Calculated properties

With HSE06, we obtain for rhombohedral ZnSrO2 in R-3m, No. 166 a ΔH_f of -2.06 eV per atom. With PET-OMat-S (machine-learned potential), we obtain for cubic Ga4PBi3 in P-43m, No. 215 a ΔH_f of -0.01 eV per atom. With OFR2, we obtain for cubic pyrochlore Sc2Ge2O7 (remark: doubtful: it includes the strain energy of another functional's geometry) a ΔH_f of -2.64 eV per atom. With MS-PBEl, we obtain for BaSr2FeSn2O9 in P-3m1 (remark: doubtful: it includes the strain energy of another functional's geometry) a ΔH_f of -2.04 eV per atom. With MACE-MPA-0 (machine-learned potential), we obtain for tetragonal Ti6CBi2 in I4/mmm, No. 139 (remark: doubtful: it relaxed to a cell whose proportions differ from the given one's by over 8%) a ΔH_f of -0.32 eV per atom. Calculations on trigonal PtRbCsC2 in P3m1, No. 156 with MACE-MPA-0 (machine-learned potential) yield a ΔH_f of -0.13 eV per atom. Calculations on rhombohedral Cu6Pt in R-3, No. 148 with PET-OMat-S (machine-learned potential) yield a ΔH_f of -0.08 eV per atom. Calculations on monoclinic Cd3ZnSi4As8 in C2, No. 5 with HSE06 yield a ΔH_f of -0.22 eV per atom.